Computed values

r2SCAN+rVV10 predicts that the polar Pca2₁ phase of HfO2 with 3.12 cat.% Ba and compensating vacancies on 1.56% of O sites ((001) thin film under -3% epitaxial strain, equal biaxial, one Hf31BaO63 SQS supercell, single-domain, Cartesian 1 along the longest lattice vector of the polar cell, 3 along +P with fluorite as the zero of polarization) (remark: not checked against measurements) has a stiffness coefficient C44 of 101 GPa, a stiffness coefficient C55 of 108 GPa and a stiffness coefficient C66 of 152 GPa.

DFT-PBEsol gives polar orthorhombic (Pca21) HfO2 with Y on 6.25% of the cation sites and compensating vacancies on 1.56% of the O sites ((001) film at -3% biaxial strain, one quasi-random Hf30Y2O63 cell, single domain, axis 1 the long one and 3 along the polarization as counted from fluorite) (remark: not checked against measurements) a stiffness coefficient C44 of 89 GPa, a stiffness coefficient C55 of 94 GPa and a stiffness coefficient C66 of 140 GPa.

DFT-r2SCAN gives polar orthorhombic (Pca21) HfO2 with Ti on 6.25% of the cation sites ((001) thin film under -3% epitaxial strain, equal biaxial, one Hf30Ti2O64 SQS supercell, single-domain, Cartesian 1 along the longest lattice vector of the polar cell, 3 along +P with fluorite as the zero of polarization) (remark: not checked against measurements) a stiffness coefficient C44 of 100 GPa, a stiffness coefficient C55 of 110 GPa and a stiffness coefficient C66 of 164 GPa.

DFT (LDA) gives charge-compensated Al/Ga co-doped polar orthorhombic ZrO2 (Pca2_1) with Al on 3.12% and Ga on 3.12% of cation sites and vacancies on 1.56% of O sites (σ = 0, Zr30AlGaO63 SQS (one configuration), monodomain, direction 1 = longest axis, direction 3 = +P defined from the fluorite structure) (remark: not checked against measurements) a stiffness coefficient C44 of 63 GPa, a stiffness coefficient C55 of 55 GPa and a stiffness coefficient C66 of 101 GPa.

DFT (LDA) gives the polar Pca2₁ phase of HfO2 with 3.12 cat.% Ca and compensating vacancies on 1.56% of O sites ((111) thin film under -3% epitaxial strain, equal biaxial, one Hf31CaO63 SQS supercell, single-domain, Cartesian 1 along the longest lattice vector of the polar cell, 3 along +P with fluorite as the zero of polarization) (remark: not checked against measurements) a stiffness coefficient C44 of 93 GPa, a stiffness coefficient C55 of 98 GPa and a stiffness coefficient C66 of 137 GPa.

DFT-HSE06 predicts that the polar Pca2₁ phase of HfO2 with 18.8 cat.% Ga and compensating vacancies on 4.69% of O sites (σ = 0, Hf26Ga6O61 SQS (one configuration), monodomain, direction 1 = longest axis, direction 3 = +P defined from the fluorite structure) (remark: not checked against measurements) has a stiffness coefficient C44 of 79 GPa, a stiffness coefficient C55 of 49 GPa and a stiffness coefficient C66 of 90 GPa.

DFT-r2SCAN gives the polar Pca2₁ phase of Hf0.5Zr0.5O2 with 12.5 cat.% Sc and compensating vacancies on 3.12% of O sites ((111) thin film under -2% epitaxial strain, equal biaxial, one Hf14Zr14Sc4O62 SQS supercell, single-domain, Cartesian 1 along the longest lattice vector of the polar cell, 3 along +P with fluorite as the zero of polarization) (remark: not checked against measurements; the polar phase is strongly distorted) a stiffness coefficient C44 of 62 GPa, a stiffness coefficient C55 of 59 GPa and a stiffness coefficient C66 of 86 GPa.

DFT (LDA) gives polar orthorhombic (Pca21) HfO2 with Al on 6.25% of the cation sites, compensating vacancies on 1.56% of the O sites and uncompensated vacancies on 3.12% of the O sites (stress-free, one quasi-random Hf30Al2O61 cell, single domain, axis 1 the long one and 3 along the polarization as counted from fluorite) (remark: not checked against measurements) a stiffness coefficient C44 of 83 GPa, a stiffness coefficient C55 of 81 GPa and a stiffness coefficient C66 of 121 GPa.

DFT (LDA) predicts that the polar Pca2₁ phase of HfO2 with 6.25 cat.% Sr and compensating vacancies on 3.12% of O sites ((111) thin film under 0% epitaxial strain, equal biaxial, one Hf30Sr2O62 SQS supercell, single-domain, Cartesian 1 along the longest lattice vector of the polar cell, 3 along +P with fluorite as the zero of polarization) (remark: not checked against measurements) has a stiffness coefficient C44 of 90 GPa, a stiffness coefficient C55 of 85 GPa and a stiffness coefficient C66 of 115 GPa.

DFT-r2SCAN predicts that charge-compensated La/Al co-doped polar orthorhombic Hf0.5Zr0.5O2 (Pca2_1) with La on 3.12% and Al on 3.12% of cation sites and vacancies on 1.56% of O sites (σ = 0, Hf15Zr15LaAlO63 SQS (one configuration), monodomain, direction 1 = longest axis, direction 3 = +P defined from the fluorite structure) (remark: not checked against measurements) has a stiffness coefficient C44 of 89 GPa, a stiffness coefficient C55 of 83 GPa and a stiffness coefficient C66 of 115 GPa.

DFT-HSE06 gives polar o-ZrO2 co-doped on the cation sublattice with In (3.12%) and Nb (3.12%) (σ = 0, Zr30InNbO64 SQS (one configuration), monodomain, direction 1 = longest axis, direction 3 = +P defined from the fluorite structure) (remark: not checked against measurements) a stiffness coefficient C44 of 88 GPa, a stiffness coefficient C55 of 79 GPa and a stiffness coefficient C66 of 118 GPa.

DFT-r2SCAN predicts that the polar Pca2₁ phase of Hf0.5Zr0.5O2 with 6.25 cat.% Lu and compensating vacancies on 1.56% of O sites ((001) thin film under 0% epitaxial strain, equal biaxial, one Hf15Zr15Lu2O63 SQS supercell, single-domain, Cartesian 1 along the longest lattice vector of the polar cell, 3 along +P with fluorite as the zero of polarization) (remark: not checked against measurements) has a stiffness coefficient C44 of 85 GPa, a stiffness coefficient C55 of 79 GPa and a stiffness coefficient C66 of 116 GPa.

DFT-r2SCAN predicts that the polar Pca2₁ phase of HfO2 with 12.5 cat.% Al and compensating vacancies on 3.12% of O sites (σ = 0, Hf28Al4O62 SQS (one configuration), monodomain, direction 1 = longest axis, direction 3 = +P defined from the fluorite structure) (remark: not checked against measurements; a more distorted form of the stress-free polar phase is lower) has a stiffness coefficient C44 of 84 GPa, a stiffness coefficient C55 of 32 GPa and a stiffness coefficient C66 of 89 GPa.

DFT (LDA) gives polar orthorhombic (Pca21) HfO2 with Ti on 12.5% of the cation sites ((001) thin film under 0% epitaxial strain, equal biaxial, one Hf28Ti4O64 SQS supercell, single-domain, Cartesian 1 along the longest lattice vector of the polar cell, 3 along +P with fluorite as the zero of polarization) (remark: not checked against measurements) a stiffness coefficient C44 of 91 GPa, a stiffness coefficient C55 of 94 GPa and a stiffness coefficient C66 of 139 GPa.

DFT-r2SCAN gives polar o-phase (Pca21) Hf0.5Zr0.5O2 containing uncompensated O vacancies at a site concentration of 1.56% ((001) thin film under +2% epitaxial strain, equal biaxial, one Hf16Zr16O63 SQS supercell, single-domain, Cartesian 1 along the longest lattice vector of the polar cell, 3 along +P with fluorite as the zero of polarization) (remark: not checked against measurements) a stiffness coefficient C44 of 85 GPa, a stiffness coefficient C55 of 66 GPa and a stiffness coefficient C66 of 103 GPa.

DFT-PBEsol gives the polar Pca2₁ phase of Hf0.5Zr0.5O2 with 3.12 cat.% Sr and compensating vacancies on 1.56% of O sites ((001) thin film under -1% epitaxial strain, equal biaxial, one Zr16Hf15SrO63 SQS supercell, single-domain, Cartesian 1 along the longest lattice vector of the polar cell, 3 along +P with fluorite as the zero of polarization) (remark: not checked against measurements) a stiffness coefficient C44 of 85 GPa, a stiffness coefficient C55 of 85 GPa and a stiffness coefficient C66 of 121 GPa.

DFT-r2SCAN predicts that polar orthorhombic (Pca21) Hf0.5Zr0.5O2 with N on 1.56% of the anion sites and F on 1.56% of the anion sites (σ = 0, Hf16Zr16O62NF SQS (one configuration), monodomain, direction 1 = longest axis, direction 3 = +P defined from the fluorite structure) (remark: not checked against measurements) has a stiffness coefficient C44 of 90 GPa, a stiffness coefficient C55 of 88 GPa and a stiffness coefficient C66 of 126 GPa.

DFT (LDA) predicts that polar orthorhombic (Pca21) Hf0.5Zr0.5O2 with La on 3.12% of the cation sites, Y on 3.12% of the cation sites and compensating vacancies on 1.56% of the O sites (stress-free, one quasi-random Hf15Zr15LaYO63 cell, single domain, axis 1 the long one and 3 along the polarization as counted from fluorite) (remark: not checked against measurements) has a stiffness coefficient C44 of 87 GPa, a stiffness coefficient C55 of 88 GPa and a stiffness coefficient C66 of 121 GPa.

DFT-r2SCAN gives polar orthorhombic (Pca21) HfO2 with Gd on 6.25% of the cation sites and compensating vacancies on 1.56% of the O sites ((001) film at 0% biaxial strain, one quasi-random Hf30Gd2O63 cell, single domain, axis 1 the long one and 3 along the polarization as counted from fluorite) (remark: not checked against measurements) a stiffness coefficient C44 of 90 GPa, a stiffness coefficient C55 of 80 GPa and a stiffness coefficient C66 of 119 GPa.

DFT-PBEsol gives polar orthorhombic (Pca21) Hf0.5Zr0.5O2 with Ce on 6.25% of the cation sites ((001) thin film under -3% epitaxial strain, equal biaxial, one Hf15Zr15Ce2O64 SQS supercell, single-domain, Cartesian 1 along the longest lattice vector of the polar cell, 3 along +P with fluorite as the zero of polarization) (remark: not checked against measurements) a stiffness coefficient C44 of 87 GPa, a stiffness coefficient C55 of 97 GPa and a stiffness coefficient C66 of 145 GPa.

DFT (LDA) gives the polar Pca2₁ phase of HfO2 with 3.12 cat.% Sr and compensating vacancies on 1.56% of O sites ((001) thin film under +3% epitaxial strain, equal biaxial, one Hf31SrO63 SQS supercell, single-domain, Cartesian 1 along the longest lattice vector of the polar cell, 3 along +P with fluorite as the zero of polarization) (remark: not checked against measurements) a stiffness coefficient C44 of 83 GPa, a stiffness coefficient C55 of 61 GPa and a stiffness coefficient C66 of 98 GPa.

r2SCAN+rVV10 predicts that Al-doped polar orthorhombic (Pca2_1) ZrO2 with Al on 6.25% of cation sites, compensating vacancies on 1.56% and uncompensated vacancies on 3.12% of the O sites (σ = 0, Zr30Al2O61 SQS (one configuration), monodomain, direction 1 = longest axis, direction 3 = +P defined from the fluorite structure) (remark: not checked against measurements) has a stiffness coefficient C44 of 73 GPa, a stiffness coefficient C55 of 62 GPa and a stiffness coefficient C66 of 99 GPa.

DFT (LDA) gives polar orthorhombic (Pca21) ZrO2 with Ca on 3.12% of the cation sites, compensating vacancies on 1.56% of the O sites and uncompensated vacancies on 1.56% of the O sites (stress-free, one quasi-random Zr31CaO62 cell, single domain, axis 1 the long one and 3 along the polarization as counted from fluorite) (remark: not checked against measurements) a stiffness coefficient C44 of 79 GPa, a stiffness coefficient C55 of 82 GPa and a stiffness coefficient C66 of 113 GPa.

DFT-r2SCAN gives the polar Pca2₁ phase of Hf0.5Zr0.5O2 with 12.5 cat.% Ga and compensating vacancies on 3.12% of O sites ((111) thin film under +2% epitaxial strain, equal biaxial, one Hf14Zr14Ga4O62 SQS supercell, single-domain, Cartesian 1 along the longest lattice vector of the polar cell, 3 along +P with fluorite as the zero of polarization) (remark: not checked against measurements; the polar phase is strongly distorted) a stiffness coefficient C44 of 59 GPa, a stiffness coefficient C55 of 33 GPa and a stiffness coefficient C66 of 55 GPa.